{"formula": "α-quartz SiO2", "case": "silicon-site carbon complexed with hydrogen at an interstitial site (C_Si–H_i), charge state -1, C1 symmetry", "xc": "RPBE at r2SCAN's lattice", "bond length r(C–H) in the defect centre [Å]": 1.099}
{"formula": "ruthenium (0001) bearing a complete H adlayer in the fcc positions", "case": "C atom (in CHF2; bonded to H and 2 F, and to Ru of the surface) of reacted CF2 (turned into CHF2 (with H from the slab, on Ru)), adsorption density 0.99 nm⁻²", "xc": "r2SCAN+rVV10", "remark": "other products may be lower", "d_C-H [Å]": 1.09, "shortest C-F bond distance [Å]": 1.36, "longest C–F bond length [Å]": 1.40, "r(C_ads–Ru_surf) [Å]": 2.13, "perpendicular height above the outermost heavy atom of the adsorbate-free substrate [Å]": 2.2}
{"formula": "amorphous HfO2 with 6.7 OH per nm²", "case": "C atom (bonded to 3 H and O) of intact adsorbed SiMe3(OMe), coverage 0.84 per nm²", "xc": "r2SCAN+rVV10", "remark": "one small patch, and a learned potential made the glass", "d_C-H [Å]": 1.09, "d_C-O [Å]": 1.44, "perpendicular height above the outermost heavy atom of the adsorbate-free substrate [Å]": -1.2}